Y₃Rh₂Sn, (101)-oriented film, film thickness ~10 Å, plane indexed on the ordered lattice, Ir replacing the outermost Rh atoms by BLYP → density of electronic states g(E) within roughly 0.2 eV on either side of the Fermi level 0.624 states/eV per atom
HfNbMnCo in F-43m, (110) surface, 6.5 Å film by TASK → density of electronic states g(E) within roughly 0.2 eV on either side of the Fermi level 0.737 states/eV per atom, spin polarization near the Fermi level -37.95 %, highest spin moment of any atom 3.829 Bohr magnetons
InCr₄NiSe₈ in I4̄m2, point defect As_Se (next to 3 Cr and 1 Ni), sublattice concentration 1/16 by OFR2 (remark: doubtful) → density of electronic states g(E) within roughly 0.4 eV on either side of the Fermi level 0.367 states/eV per atom, spin polarization near the Fermi level 67.19 %, M_tot per cell 21.01 Bohr magnetons, highest spin moment of any atom 2.989 Bohr magnetons
HfTa₃C₄ in I4/mmm, vanadium substituting for tantalum (site 1 of 2), sublattice concentration 1/12 by r2SCAN meta-GGA → lattice parameter a 4.489 Å, cell length c 8.964 Å, average bond length at the dopant site (6 nearest neighbors) 2.225 Å, relative variation of the volume per atom -0.873 %
ordered Mg₀.₂Cd₀.₈Se in Cm by r2SCAN meta-GGA → hole conductivity effective mass (directional harmonic mean) 0.344 m0
NbMo₅PtAg in Pmm2, point defect In_Ag, sublattice concentration 1/4 by DFT (PBEsol) → substitutional energy -0.8 eV
VPd₂ in C2/m by HSE06 hybrid DFT → computed electronic band gap 0.0 eV
Li₂CuO₂ in C2/m, point defect Ni_Li, sublattice concentration 1/12 by PBEsol+U (remark: doubtful: the moment doesn't fit the electron count, so bands are partly filled on this k-mesh) → M_tot per cell 5.789 Bohr magnetons, highest spin moment of any atom 1.549 Bohr magnetons
Au₄Si, (110)-oriented film, ~8 Å thick, outermost Au replaced by Cu by DFT (PBEsol) → electron affinity 4.8 eV
RbTlS in C2/m, (110) facet, 4.2 Å slab by HISS → computed electronic band gap 2.6 eV
PtNi₅Sn₂ in I4/mmm, point defect Pb_Sn, sublattice concentration 1/8 by r2SCAN meta-GGA → substitutional energy 1.2 eV
Ca2RuGa in R3m by HSE06 hybrid DFT → density of electronic states g(E) within roughly 0.4 eV on either side of the Fermi level 0.544 states/eV per atom
La₂AuCu in Pmn2₁, (110) facet, 7.9 Å slab by DFT (PBEsol) → density of electronic states g(E) within roughly 0.2 eV on either side of the Fermi level 0.960 states/eV per atom
Bi2YInO6 in Pc by TPSSh → median optical transition energy E_med 7.196 eV
InGaSe2 in R3m, Cd substituting for Ga (site 1 of 2), 1 in 8 by rev-vdW-DF2 → substitutional energy 0.8 eV
Sc₄Pt₃Ga in R3̄m by r2SCAN meta-GGA → lattice parameter a 4.662 Å, cell length c 22.96 Å